First-principles data

According to LAK with a full core hole on r2SCAN geometries, an O atom (of a hydroxyl; neighbours Zn at 2.04 Å (which has 4 O), In at 2.21 Å (6 O), In at 2.25 Å (6 O); H at 1.008 Å; 1.01 Å from the defect) at interstitial H (charge +1; as a hydroxyl; nearest metals In at 2.3 Å, Zn at 2.5 Å, In at 2.6 Å, In at 2.6 Å and In at 2.9 Å) in amorphous indium-zinc oxide (1:1 In:Zn) (1 eV smearing, energy calibration from the experimental ZnO peak position) (remark: such values missed their lab check; a learned potential made the glass) has an onset of the O K-edge absorption (where the cross-section reaches 0.25 Mb) of 533.32 eV, a centroid of the O K-edge absorption (over 528 to 548 eV) of 539.17 eV, a peak energy of the O K-edge absorption (1st of 2 peaks) of 538.6 eV and a peak energy of the O K-edge absorption (2nd of 2 peaks) of 539.9 eV.